Calculated properties

At the the Bethe-Salpeter equation for an X-ray absorption spectrum (on r2SCAN's bands) level, ZnAlSbTe in R3m (element: Al) shows a cross-section at the first peak of the Al K edge by the Bethe-Salpeter equation of 0.43 Mb.